DFT results

diamond cubic Si (space group Fd-3m), B on Si's site next to interstitial Ni, net spin 1 μB at charge 0 and 0 μB at charge -1 by DD-r²SCAN (remark: from an extrapolated curve; such barriers missed their lab check, and real ones can be far lower) => classical capture barrier from the configuration-coordinate curves (hole capture at charge -1) 0.14 eV
amorphous Al2O3 on amorphous Si3N4, Al atom (bonded to 4 O at 1.72 to 1.82 Å; 5.3 Å into the amorphous Al2O3 from the interface) in a stack by HSE06 (remark: one small model of the interface) => intrinsic-atomic-orbital (IAO) charge of Al (ground state) 1.39 e
ligand-exchange intermediate for BBr3(g) + BH3(g) → BHBr2(g) + BH2Br(g), singlet state, after bond formation but before bond cleavage by ωB97X-D3(BJ) => B-Br distance (bond that the reaction breaks) 2.07 Å, B-Br Mayer bond order (bond that the reaction breaks) 0.79, B-H distance (bond that the reaction breaks) 1.32 Å, B-H Mayer bond order (bond that the reaction breaks) 0.50, B-H distance (bond that the reaction forms) 1.31 Å, B-H Mayer bond order (bond that the reaction forms) 0.47
amorphous multicomponent oxide with In, Ga and Zn cations in a mole ratio of 1:3:2, O atom (bonded to 2 Ga and 1 Zn; 2.86 Å from the defect) at an O vacancy holding two H (charge +2; as one H on metal and a hydroxyl; the missing O was bonded to 1 Ga and 3 Zn; nearest metals Ga at 1.7 Å, Zn at 2.1 Å, Zn at 2.2 Å, Zn at 2.7 Å and Ga at 3.0 Å) by r²SCAN (remark: not checked against measurements; a learned potential made the glass; includes a lasting rearrangement of the glass; without the cell's charged background, about 0.2 eV higher per unit of positive charge; with the core hole its sign may differ) => initial-state O 1s binding-energy shift (relative to its element's mean in the defect-free film) 0.61 eV, initial-state O 1s binding-energy shift (relative to the same atom without the defect) 0.52 eV
NiAl (nickel monoaluminide) (space group #221), nickel-site argon (Ar_Ni) by PBEsol + defect scattering theory (remark: not checked against measurements) => residual resistivity in the dilute limit 14.5 μΩ cm per at.%
layer of adsorbed CH3 on aluminum-terminated Al3Ta (110), cell cross-section 1.4 nm^2 by rev-vdW-DF2 => work function (5.7 per nm²) 4.71 eV, mean Bader charge per adsorbate (5.7 per nm²) -0.71 e, work function (7.2 per nm²) 4.80 eV, mean Bader charge per adsorbate (7.2 per nm²) -0.69 e, work function (8.6 per nm²) 4.65 eV, mean Bader charge per adsorbate (8.6 per nm²) -0.69 e
nitrogen incorporated in place of oxygen in an amorphous InGaZnO4 network quenched at 3 kelvin per picosecond, O site with Zn–O = 1.97 Å and In–O = 2.10, 2.27, 2.45 Å before defect formation by HISS (remark: a learned potential made the glass; not checked against measurements, and a related check on crystals missed; one site in one model) => reaction energy of filling the O vacancy (negative if favourable) (from ½N2, charge 0 when empty and -1 when filled, Fermi level at the conduction band minimum) -0.26 eV, reaction energy of filling the O vacancy (negative if favourable) (from ½N2, charge +2 when empty and -1 when filled, Fermi level at the conduction band minimum) -0.75 eV
intermediate of the gas-phase oxidative addition Ru(cod)(CO)2 + H2 → RuH2(cod)(CO)2, singlet, with both the old and the new bonds; cod: 1,5-cyclooctadiene by r²SCAN-D4//ωB97X-D3(BJ) (remark: not checked against measurements) => enthalpy at 298 K relative to the separated reactants -45.4 kJ/mol
the reaction SiH3OCH(CH2N(CH3)2)(CH3)* → dmap* + SiH3* on Ni-terminated δ-Ni2Si(100) (axes b < a < c), dmap: 1-dimethylamino-2-propoxide by harmonic transition-state theory on RPBE//rev-vdW-DF2 (remark: it probably has a faster way to split) => log10 of the forward rate constant in s⁻¹ (200 °C) -5.9, log10 of the forward rate constant in s⁻¹ (300 °C) -2.7, log10 of the forward rate constant in s⁻¹ (400 °C) -0.4, log10 of the backward rate constant in s⁻¹ (300 °C, per site at unit coverages) -1.0, log10 of the reaction probability per collision from the gas (300 °C) -9.5
gas-phase reaction MnCp(CO)2(NH3) → MnCp(CO)2 + NH3 by PBE0-D3(BJ) (remark: this method missed its lab check; a ground state's spin is unsure) => bond dissociation enthalpy at 298 K 92.8 kJ/mol, reaction entropy at 298 K and 1 bar 174 J/(mol K)
SiC (silicon carbide) (space group #216), Zr substituting for Si at an intrinsic stacking fault (ISF) on (111), 0 charge state, referenced to the corresponding site in the bulk by HSE06 on r²SCAN geometries (VASP) (remark: not checked against measurements) => site energy (0.3 Å from the fault's middle towards the cation face, in hexagonal stacking) -0.235 eV, site energy (2.2 Å from the fault's middle towards the anion face, in hexagonal stacking) -0.011 eV, site energy (2.8 Å from the fault's middle towards the cation face, in cubic stacking) -0.232 eV
the aqueous cleavage of the Si-O bond of Si(OH)F2-OSiH3 (a cluster model of SiO2) by F⁻, 6 further explicit waters, etchant at 1 mol/L, associative path by ωB97M-V/C-PCM//B3LYP-D4 (remark: this method missed its lab check) => Gibbs energy of the reactant complex relative to the separated reactants (25 °C) 6.4 kJ/mol, Gibbs energy of the first intermediate relative to the separated reactants (adduct, 25 °C) -18.7 kJ/mol, Gibbs energy of the second transition state relative to the separated reactants (Si-O forms, 25 °C) 7.6 kJ/mol, Gibbs energy of the second intermediate relative to the separated reactants (adduct, 25 °C) -0.6 kJ/mol, Gibbs energy of the third intermediate relative to the separated reactants (adduct, 25 °C) 37.7 kJ/mol, Gibbs energy of the fourth intermediate relative to the separated reactants (adduct, 25 °C) 16.0 kJ/mol
amorphous indium gallium oxide with an atomic In:Ga ratio of 1:2, Ga atom (bonded to 4 O; 3.15 Å from the defect) at interstitial H (charge +1; as a hydroxyl; nearest metals Ga at 2.4 Å, Ga at 2.5 Å, In at 2.6 Å, In at 2.9 Å and In at 3.1 Å) by r²SCAN (remark: such values missed their lab check; a learned potential made the glass) => quadrupole coupling C_Q of ⁷¹Ga 20.8 MHz, field-gradient asymmetry η 0.58
gaseous Ni(MeCp)(allyl), name: (allyl)(methylcyclopentadienyl)nickel by ωB97M-V without VV10//ωB97X-D3(BJ) => dipole moment 0.58 D
adlayer of dmpd on Ru(10-15), 1.69 nm² cell, dmpd: 2,4-dimethylpentadienyl by rev-vdW-DF2 (remark: not checked against measurements) => mean formation energy per adsorbate (0.6 per nm², against CH4(g) and H2(g)) 3.18 eV, mean formation energy per adsorbate (1.2 per nm², against CH4(g) and H2(g)) 3.35 eV, mean formation energy per adsorbate (1.8 per nm², against CH4(g) and H2(g)) 3.76 eV, mean formation energy per adsorbate (2.4 per nm², against CH4(g) and H2(g)) 4.23 eV
Cu (111), bare, reaction HfI4 → HfI3* + I* at a full inhibitor layer of ethanol (bound by EtOH → C2H5O* + ½ H2; 4.7 per nm²), 1.48 nm² surface unit cell, gas-phase pressure of 10 Pa by transition-state theory on rev-vdW-DF2//r²SCAN+rVV10 (remark: not checked against measurements; from a constrained structure, not a true saddle; includes a rearrangement of the surface; the inhibitors move aside, over an unknown barrier; with estimated vibrations) => log10 of the reaction probability per collision (250 °C) 0.0
fluorinated m-HfO2(001) with 7.6 bridging F/nm², surface O atom (bonded to 4 Hf; 2.5 Å below the surface's top heavy atom; one of 8 alike) by PBEsol ΔSCF on r²SCAN+rVV10 geometries (remark: its lab check passed, but had no case like this; one of several forms of this termination; the surface is metastable, as it has a lower form) => core-level O 1s binding energy (from the vacuum level, calibrated to one measured line) 536.91 eV, core-level O 1s binding-energy shift (relative to the substrate's own line) 0.40 eV
decomposition of surface-bound Co(CO)(NO) to surface-bound Co(NO) and CO on silicon-terminated CoSi2(111) by r²SCAN+rVV10//rev-vdW-DF2 (remark: this method puts whole depositions too far uphill) => reaction energy (each species adsorbed separately) -0.79 eV
gas-phase ion-pair formation e⁻ + GeF4(SMe2) → GeF4⁻ + Me2S⁺ + e⁻ by r²SCAN-D4//ωB97X-D3(BJ) (remark: not checked against measurements) => thermochemical threshold energy at 0 K 7.40 eV
amorphous SiO2 terminated with free OH groups at 1.4 per nm², etch step (*O)3Si(OH) + HF(g) + HF(g) → (*O)3SiF + HF(g) + H2O(g) (HF replacing OH, with a second HF as the proton's relay), reaction site: Si, initial bonds to O: 1.62, 1.64, 1.64 and 1.66 Å, bond broken: 1.62 Å, cell area: 1.45 nm² by HSE06-D3(BJ)//r²SCAN+rVV10 with a ωB97M-V cluster correction (remark: not checked against measurements; one patch of a glass that a learned potential made; one site of one small amorphous model; other bonds change too; the surface is metastable, as it has a lower form) => reaction energy (from the separated reactants to the separated products) -0.40 eV, reaction energy (from the separated reactants to the adsorbed products, before desorption) -1.14 eV, desorption energy of both gaseous products 0.74 eV
Al (aluminum) (space group #225), Rh substituting for Al at an intrinsic stacking fault (ISF) on (111) by r²SCAN (VASP) => relaxation volume (far from the fault) -6.7 Å³
RuFCl⁻ + Cl dissociation channel of electron attachment to an isolated RuFCl2 molecule by ωB97M-V//ωB97X-D3(BJ) (remark: not checked against measurements) => thermochemical threshold energy at 0 K -0.02 eV
tetragonal (P42/nmc) HfO2 with Cd on 6.25% of the cation sites and compensating vacancies on 3.12% of the O sites, stress-free, one quasi-random Hf30Cd2O62 cell by r²SCAN (remark: the same calculation in r2SCAN+rVV10 missed its lab check; the tetragonal cell is distorted, and is tetragonal only on average) => energy relative to the polar Pca21 phase 7.3 meV per formula unit
HfZrO4 (space group Pc), Si on Hf's site next to Si on Hf's site, polar orthorhombic phase, Hf and Zr in alternate (001) planes, charge 0, atom: O with 1 Si at 1.71 Å and 2 Zr at 2.07 to 2.23 Å, 1.7 Å from the defect by r²SCAN ΔSCF (remark: such values missed their lab check) => core-level O 1s binding-energy shift (relative to the same site in the perfect crystal) -0.36 eV, core-level O 1s binding-energy shift (relative to the mean over O's sites in the perfect crystal) -0.13 eV, initial-state part of the O 1s shift (relative to the same site in the perfect crystal) -0.59 eV, final-state (screening) part of the O 1s shift (relative to the same site in the perfect crystal) 0.23 eV
IrCl(CO)3* + AlH2* → Ir(CO)3* + AlH2Cl* on Ir(111) by harmonic transition-state theory on r²SCAN+rVV10//rev-vdW-DF2 (remark: the same calculation in rev-vdW-DF2 missed its lab check on barriers; a bond is so stretched that an adsorbate may be little more than its pieces) => log10 of the forward rate constant in s⁻¹ (200 °C, per site at unit coverages) 8.4, log10 of the forward rate constant in s⁻¹ (300 °C, per site at unit coverages) 9.1, log10 of the forward rate constant in s⁻¹ (400 °C, per site at unit coverages) 9.6, log10 of the backward rate constant in s⁻¹ (300 °C, per site at unit coverages) -2.7
hydrogenated silicon nitride glass (SiN:H, H atomic fraction 20%) represented by Si44N62H26, one CO molecule, most stable site in a single supercell, center 2.91 Å from the nearest unperturbed host atom, shortest guest–host distance d(C–H) = 2.39 Å, static by r²SCAN+rVV10 (remark: the glass is a bond-switching model; for the intact gas, which may also react with the glass) => harmonic wavenumber of the guest with the glass held still (highest mode) 2160 cm-1, harmonic wavenumber of the guest with the glass held still (2nd highest mode) 140 cm-1, harmonic wavenumber of the guest with the glass held still (3rd highest mode) 120 cm-1, harmonic wavenumber of the guest with the glass held still (4th highest mode) 80 cm-1, harmonic wavenumber of the guest with the glass held still (5th highest mode) 40 cm-1, harmonic wavenumber of the guest with the glass held still (6th highest mode) 40 cm-1
gas-phase reaction ZnMe(OtBu) → ZnMe(OH) + Me2C=CH2 by r²SCAN-D4//PBE0-D3(BJ) (remark: not checked against measurements) => reaction enthalpy at 298 K 60.3 kJ/mol
formation of the IrF2⁺/F⁻ ion pair in electron collisions with free IrF3 molecules by CCSD(T)//ωB97X-D3(BJ) (remark: not checked against measurements) => thermochemical threshold energy at 0 K 10.25 eV
the reaction CH3C(CH2)CH3* → CH3C(CH)CH3* + H* on Mo(110) by RPBE//rev-vdW-DF2 => activation barrier from the adsorbed reactant 0.53 eV, energy of the transition state relative to the gas-phase reactant 0.15 eV
Si–O bond cleavage in the borosilicate glass cluster model Si(OH)3–OB(OH)3⁻ by aqueous OH⁻, microsolvated by 3 extra waters, 1 mol/L etchant, associative route by ωB97M-V/C-PCM//B3LYP-D4 (remark: this method missed its lab check; continuum solvation is poor at so high a charge) => Gibbs energy of the reactant complex relative to the separated reactants (25 °C) -3.0 kJ/mol, Gibbs energy of the first transition state relative to the separated reactants (Si-O forms, 25 °C) 55.4 kJ/mol, Gibbs energy of the intermediate relative to the separated reactants (adduct, 25 °C) 37.8 kJ/mol, Gibbs energy of the second transition state relative to the separated reactants (Si-O breaks and H transfer, 25 °C) 50.1 kJ/mol, Gibbs energy of the product complex relative to the separated reactants (25 °C) 5.9 kJ/mol
gaseous GeH3(OtBu)⁻, doublet, anion of: (tert-butoxy)germane by ωB97X-D3(BJ) (remark: the ion is at best metastable) => largest H-Ge-O angle 163 degrees
hydroxylated rutile SnO2(110) at terminal and bridging OH coverages of 4.7 and 4.7 per nm², reaction O-Sn(NMe2)3* → O-SnH(NMe2)2* + MeN=CH2 (β-hydride elimination; following O-H* + Sn(NMe2)4 → O-Sn(NMe2)3* + HNMe2; the grafted Sn is bonded to one O and one OH of the surface), periodic surface cell, 1.29 nm² by r²SCAN+rVV10 (remark: not checked against measurements; other bonds change too; sensitive to the slab's thickness) => reaction energy (to the separated products) 1.25 eV, reaction energy (to the adsorbed products, before desorption) 0.60 eV, desorption energy of the gaseous product 0.64 eV